{"formula": "Tl2NbOCl5", "sg": "I4mm", "xc": "r2SCAN + SOC", "spin-splitting energy ΔE (VB) [meV]": 0.00, "spin-splitting energy ΔE (CB) [meV]": 0.00}